Ag at the Σ5 (310)[001] symmetric tilt grain boundary in fcc Cu, 1.24 solutes per nm² of boundary by r2SCAN meta-GGA (remark: this method missed its lab check) => ΔE_seg of the lowest-energy segregation site vs. the most stable bulk Cu site (negative = favourable) -0.79 eV
Y adatom on a free-standing 1H-NbS2 monolayer containing a single top-layer S vacancy, adatom arriving from the upper side, at its relaxed position by rev-vdW-DF2 => QTAIM charge of Y 1.50 e, Hirshfeld spin moment of Y 0.00 μ_B, net spin moment 0 μ_B, closest Y–S distance 2.59 Å, closest Y–Nb distance 3.10 Å
amorphous InGaZnO4, O atom (bonded to 1 In, 1 Ga and 2 Zn at 1.97 to 2.21 Å), defect-free, quenched sample 6 by r2SCAN meta-GGA (remark: such values missed their lab check; a learned potential made the glass) => ¹⁷O quadrupole coupling constant (C_Q) 1.46 MHz, electric field gradient asymmetry parameter 0.49
gas-phase reaction SiH(NMe2)3 → Si(NMe2)3 + H by a collision-limit estimate on ωB97M(2)//PBE0-D3(BJ) (remark: not checked against measurements) => log₁₀ of the upper-bound high-pressure-limit rate coefficient in s⁻¹ at 200 °C -26.4, log₁₀ of the upper-bound high-pressure-limit rate coefficient in s⁻¹ at 300 °C -18.8, log₁₀ of the upper-bound high-pressure-limit rate coefficient in s⁻¹ at 400 °C -13.4
oxygen at a Σ7 (321)[-111] symmetrical tilt grain boundary in body-centered cubic molybdenum, interstitial site, solute coverage 2.69 atoms/nm² by PBEsol + Landauer transport (remark: the same calculation in r2SCAN missed its lab check on pure metals' clean boundaries; may not be converged) => added area-specific resistance vs. the undoped boundary 0.142 fΩ m², specific resistance 0.881 fΩ m², electron reflection coefficient R (mean) 52.0 %, area-normalized Landauer conductance 0.5905 ×10¹⁵ S/m²
wurtzite ZnO [P63mc], F on O's site next to Li on Zn's site, charge 0, atom: F with 3 Zn at 2.11 to 2.14 Å and 1 Li at 2.12 Å, part of the defect by r2SCAN meta-GGA => ground-state partial charge on fluorine from Bader analysis -0.81 e
reaction dmpd* + O* → CH3C(CH)CHC(CH2)CH3* + OH* on Ru(0001), dmpd: 2,4-dimethylpentadienyl by RPBE//rev-vdW-DF2 (remark: not checked against measurements) => energy change of the surface reaction, each species adsorbed on its own 0.24 eV
the gas-phase dissociative electron attachment e⁻ + SiCpF2 → SiF2⁻ + Cp by PBE0-D3(BJ)//ωB97X-D3(BJ) (remark: not checked against measurements) => thermodynamic threshold energy at 0 K 0.71 eV
Al2MgO4 spinel, Fe_{Al} defect, at the chemical-potential limit giving the lowest formation energy, Δμ(Fe) = -0.04 eV, Δμ(Al) = -4.13 eV (elemental references) by r2SCAN with HSE06 band edges (remark: not checked against measurements) => charge-state +2 formation energy (EF at the VB maximum) -2.73 eV, charge-state +1 formation energy (EF at the VB maximum) -1.74 eV, charge-state 0 formation energy (EF at the VB maximum) 0.43 eV, charge-state -1 formation energy (EF at the VB maximum) 5.05 eV, charge-state -2 formation energy (EF at the VB maximum) 12.32 eV, E_form (EF at midgap) 0.43 eV
antiparallel bilayer of HfS2 on GaS sliding from AbbA BaC to AbbA CbA stacking, stacking listed bottom to top, anions in uppercase, layers strained to a common in-plane lattice constant by HSE06-D3(BJ) on r2SCAN+rVV10 geometries (remark: not checked against measurements) => change in the electrostatic potential jump, upper minus lower vacuum -13.3 mV, half the magnitude of the change in 2D out-of-plane polarization on switching 0.059 pC/m
InAl7N8 [Cm], P on In's site, an ordered alloy by r2SCAN with HSE06 band edges (remark: a further charge may be stable) => highest stable charge state 2 e, minimum stable charge state 0.00 e
MoSi2 [I4/mmm], randomly placed Si vacancies, 3.2 per 100 lattice sites, or 5% of the Si sites by r2SCAN on PBEsol geometries => approximate Mo share of the projected DOS at the Fermi level 94 %, approximate Si share of the projected DOS at the Fermi level 6 %
dissociative electron capture by Ir(SiH3) to form Ir + SiH3⁻ in the gas phase by r2SCAN-D4//ωB97X-D3(BJ) (remark: not checked against measurements) => thermodynamic threshold energy at 0 K 1.87 eV
amorphous indium gallium zinc oxide (In:Ga:Zn = 3:2:1 in atomic ratio) with interstitial hydrogen, 174-atom supercell, sample 6, EF at the CBM, referenced to ½H2 by HISS (remark: a learned potential made the glass; not checked against measurements) => site-minimum formation energy, charge +1 -1.02 eV, formation energy at the most stable site in charge state -1 (hydride only at charge -1) 0.53 eV, ΔEf of OH adjacent to two trapped electrons at its lowest-energy site (q = -1) 0.00 eV
amorphous In-Ga-Zn oxide (In:Ga:Zn = 2:2:1), Ga atom (bonded to 4 O at 1.82 to 1.90 Å) (the higher in coupling of 2 such), defect-free, quenched sample 4 by r2SCAN with semicore states (remark: such values missed their lab check; a learned potential made the glass) => NQCC C_Q for Ga-71 17.7 MHz
hexagonal InCuY [No. 189], r²SCAN geometry by LAK => resistivity–mean free path product for transport along a, constant-λ approximation 39.2 ×10⁻¹⁶ Ω m², (ρ₀λ)_c, constant mean free path 9.73 ×10⁻¹⁶ Ω m², ρλ (constant λ, from direction-averaged σ) 19.5 ×10⁻¹⁶ Ω m²
the gas-phase dissociative electron attachment e⁻ + V(SiH3)Cl3 → V(SiH3)Cl2 + Cl⁻ by PBE0-D3(BJ)//ωB97X-D3(BJ) (remark: not checked against measurements) => thermodynamic threshold energy at 0 K -0.10 eV
orthorhombic PdCa3 [No. 62], r²SCAN geometry, c < a < b setting by DFT (PBEsol) => resistivity–mean free path product for transport along a, constant-λ approximation 28.8 ×10⁻¹⁶ Ω m², b-axis ρ₀λ figure of merit in the constant-mean-free-path approximation 38.0 ×10⁻¹⁶ Ω m², (ρ₀λ)_c, constant mean free path 24.8 ×10⁻¹⁶ Ω m², ρλ (constant λ, from direction-averaged σ) 29.6 ×10⁻¹⁶ Ω m²
monoclinic ZrHfO4 [No. 7], C_{O}-C_{O} complex, polar orthorhombic phase, Hf and Zr in alternate (001) planes, charge 0, at a 4-fold site of O, C1 symmetry, local vibrational mode: the only one, mainly a stretch of C-C by r2SCAN meta-GGA (remark: its lab check passed, but had no case like this) => ¹²C→¹³C isotope shift of the harmonic frequency with both defect C atoms substituted -55.1 cm-1
Σ3 [1-10] (77-5)/(-1 -1 11) asymmetric tilt boundary in fcc iridium by r2SCAN meta-GGA => min. Ir-Ir interatomic distance, d_min 2.57 Å
the gas-phase dissociation MgCp(SMe) → MgCp + SMe by r2SCAN-D4//ωB97X-D3(BJ) (remark: not checked against measurements) => energy required to break the bond at T = 0 K 3.11 eV
a-Si2N2O with NH2, OH and NH surface densities of 1.7, 3.4 and 3.4 nm⁻², reaction O-H* + HfCl4 → O-HfCl3* + HCl, 1.18 nm² periodic slab, gas held at 10 Pa by transition-state theory on r2SCAN+rVV10 (remark: this method missed its lab check on sticking probabilities; its edge-sharing tetrahedra may be unusually reactive; one patch of a glass that a learned potential made; the saddle may be that of another motion; the slab has a lower form) => log10 of the reactive uptake coefficient at 250 °C 0.0
β-Si3N4 [No. 176], N_{i} defect, charge +2, spin 1/2, about Cs symmetry, nucleus: Si with 4 N at 1.68 to 1.94 Å, 2.48 Å from the atom with the most spin by PBEsol on HSE06 geometries => Voronoi atomic spin population ρ 0.033 electrons
N vacancy near the interface of Si3N4 on the polar faces of Al0.25Ga0.75N, 3.7 Å from the N-face Al0.25Ga0.75N (000-1) interface (interface 2) into the amorphous Si3N4, bonded to 3 Si, EF at the Al0.25Ga0.75N VBM, N2-molecule reservoir by HISS (remark: one site in one model; not checked against measurements) => E^f (q = +2) -0.91 eV, E^f (q = +1) -0.13 eV
thermal Al3Ti ALD with the TiI4–Al(N(CH3)2)3–H2 pulse sequence on the Al-terminated Al3Ti(110) starting surface, doses: 10 Pa for 2 s then 100 Pa for 10 s then 100 Pa for 10 s, with 5 s purges by a mean-field microkinetic model on rev-vdW-DF2 (worse than guessing on published processes) (remark: this model missed its lab check; saturation is unsure, as dense layers rebuild the surface; no growth of Al3Ti, with solid TiC favoured; that may be false, as this functional puts deposition too far uphill; not yet steady) => net Al GPC at 100 °C 0.00 atoms/nm², net Ti GPC at 100 °C 0.028 atoms/nm²
clean Si(001)-2×1 terminated by a monolayer of Ge, reaction C (adatom) + Ge (top layer) → C (top layer) + Ge (adatom) (incorporation of an adatom), periodic surface cell, 2.36 nm² by r2SCAN+rVV10 (remark: not checked against measurements; includes a rearrangement of the surface) => incorporation energy (negative if favourable) -1.55 eV
wurtzite AlN [No. 186], Al_{N} defect, charge +1, spin 3/2, about C3v symmetry, nucleus: Al with 4 N at 1.87 to 1.90 Å, 4.91 Å from the atom with the most spin, mean of 6 alike by HSE06 hybrid DFT (remark: the isotropic part lacks core polarization) => principal ²⁷Al hyperfine coupling of smallest magnitude 3.42 MHz, ²⁷Al principal hyperfine constant Aii (middle in magnitude) 3.50 MHz, largest-magnitude principal component of A(²⁷Al) 5.09 MHz
free-standing (001) slab of polar orthorhombic (Pca21) HfO2 with 4 cation layers, polar axis [001], coverage of 2 H2O per 26 Å² on each face, with 1 H⁺ per 26 Å² shifted from the positive face to the negative face by LDA on r2SCAN+rVV10 geometries (remark: not checked against measurements; sensitive to the arrangement of H) => vacuum level offset ΔE_vac (positive polar face minus negative polar face) 0.52 eV
single gas-phase pair of neutral Ne and Cl atoms, lowest-energy spin-unrestricted solution found by scalar-relativistic r2SCAN => ⟨S²⟩ at 0.125 Å 3.75, ⟨S²⟩ at 0.15 Å 3.75, ⟨S²⟩ at 0.2 Å 3.75, ⟨S²⟩ at 0.25 Å 3.76, ⟨S²⟩ at 0.3 Å 3.76, ⟨S²⟩ at 0.35 Å 1.27
an isolated pair of neutral As atoms, lowest electronic state found, head-on collision, by centre-of-mass energy by scalar-relativistic PBE0 (remark: not checked against measurements) => internuclear separation at closest approach for E = 1 eV 1.668 Å, internuclear separation at closest approach for E = 3 eV 1.612 Å, internuclear separation at closest approach for E = 10 eV 1.481 Å, internuclear separation at closest approach for E = 30 eV 1.290 Å, internuclear separation at closest approach for E = 100 eV 1.032 Å, internuclear separation at closest approach for E = 300 eV 0.809 Å
amorphous gallium-zinc oxide (5:1 Ga:Zn), Ga atom (bonded to 4 O; 3.49 Å from the defect) at an O vacancy holding one H (charge +1; as H on metal; the missing O was bonded to 3 Ga; nearest metals Ga at 1.7 Å, Ga at 1.8 Å, Ga at 2.2 Å, Ga at 3.5 Å and Ga at 3.5 Å) by r2SCAN meta-GGA (remark: not checked against measurements; a learned potential made the glass; without the cell's charged background, about 0.2 eV higher per unit of positive charge; with the core hole its sign may differ) => initial-state chemical shift of the Ga 1s binding energy from its mean in the defect-free film 0.48 eV, initial-state Ga 1s core-level shift (CLS) from the same atom's binding energy in the pristine structure 0.14 eV
magnesium-doped wurtzite ZnO (41.7% of cation sites), zero external stress, random alloy modelled by one Zn28Mg20O48 SQS, no domain walls by r2SCAN+rVV10 => clamped-ion piezoelectric constant e33 -0.44 C/m², e33 − e33^(0), with e33^(0) the clamped-ion term 1.93 C/m², C33 at fixed internal atomic coordinates 288 GPa